DFT results

Within r2SCAN+rVV10, substitutional Bi on the S site (BiS) (site 2 of 5) in S5SeSn3 (P3m1, trigonal) (1/20 substitution) is found to have a calculated E_gap (HOMO-LUMO) of 0.000 eV.